Compound  Space group  Case  Theory  Result
ThCr2Si2-type Pd2Sb2Sr  -  (001) facet  RPBE  E_ad of H using RPBE 0.13 eV; DFT-RPBE CO adsorption energy -0.49 eV; relative adsorption energy E_ad(H) − E_ad(CO) at the RPBE level 0.62 eV
C3TaWZr  No. 12  -  r²SCAN  cell volume per atom 11.4 Å³ per atom